Simulation summary

Calculations on CaLaRu₂Sn₂ (P4mm, #99) with optB88-vdW (remark: doubtful: it includes the strain energy of another functional's geometry) yield a formation energy from the elements of -0.46 eV atom⁻¹.
As measured, unstrained TiN (Fm-3m) has a = 4.23 Å. As measured, unstrained TiN (cubic, Fm-3m) has a density of 5.44 g/cm³ (theoretical (X-ray) density). With r2SCAN meta-GGA, we obtain for titanium(III) nitride (biaxially strained by +1.2% in the (111) plane) a lattice constant a of 4.256 Å, a density of 5.333 g/cm^3, a mean nearest-neighbor separation of 2.128 Å, a shortest Ti–neighbor distance in the first coordination shell of 2.128 Å, a maximum first-shell bond length around titanium of 2.128 Å and an εzz (z normal to the (111) plane) of -0.769 %.
With PET-MAD-S 1.6 (machine-learned potential), we obtain for ordered Ta₀.₅Nb₀.₅Pd (P4mm, #99) a Hill-averaged shear modulus GH of 47.87 GPa, a Young's modulus E in the Hill approximation of 132.3 GPa, a C11 of 226.7 GPa, a C12 of 212.4 GPa, a C13 of 137.0 GPa and a C33 of 257.7 GPa.
With DFT (PBEsol), we obtain for HfMo₅ (P4/mmm, #123) a lowest optical phonon frequency at Γ (imaginary shown as negative) of 84.45 cm^-1, a phonon-limited basal-plane resistivity at 300 K of 5.492 micro-ohm cm, a phonon-limited resistivity along the c axis at 300 K of 7.802 micro-ohm cm, an electron-phonon coupling constant λ of 0.238 and an electron mean free path λ (300 K) of 16.44 nm.
With DFT (PBEsol), we obtain for AsCuPtS₂ (Cmc2₁, #36) a formation energy from the elements of -0.44 eV atom⁻¹.
With HSE06 hybrid DFT, we obtain for HfInNZr (P-3m1, #164) an average DOS within approximately ±0.2 eV of the Fermi level of 0.315 states/eV per atom.
Calculations on ClIO₂PbSrZn (Cm, #8) with r2SCAN meta-GGA yield a CBM effective mass of 0.73 m₀.
With DFT (PBEsol), we obtain for Ge₂Ir₃La (P6/mmm, #191) an atomic volume of 17.4 A^3/atom.
Calculations on Ba₂NSbZn (P4/mmm, #123) with DFT (PBEsol) yield a formation energy from the elements of -0.33 eV atom⁻¹.
With r2SCAN meta-GGA, we obtain for MoZr₅ (C2/m, #12) a lattice constant a of 11.10 Å, a cell length b of 3.414 Å, a unit-cell parameter c of 7.366 Å, a density of 7.000 g/cm^3, a mean nearest-neighbor separation of 2.884 Å and an interaxial angle β in the conventional cell of 110.1 degrees.
With HSE06 hybrid DFT, we obtain for Cd₂HgS₂Te (Imm2, #44) a formation energy from the elements of -0.55 eV atom⁻¹.
With PBEsol0, we obtain for ordered In₀.₈Al₀.₂N (R3m, #160) a calculated band gap Eg of 1.65 eV.